DFT results

PbCdBr2I2 (C2/m) was studied in PBEsol+D3(BJ), where its electron effective mass equals 0.39 electron masses.